Calculated properties

Q: What does Boltzmann equation in the hybrid HSE06 give for Cu₂Ba₃O₅ in Immm (remark: without scattering by spins)?
A: The ratio of maximum to minimum directional lattice thermal conductivity at 300 K from the Boltzmann transport equation with HSE06 is 1.42, the lowest directional lattice thermal conductivity at 300 K from the Boltzmann transport equation with HSE06 is 3.74 W/(m·K) and the κl,avg (HSE06, T = 300 K) is 4.47 W/(m·K).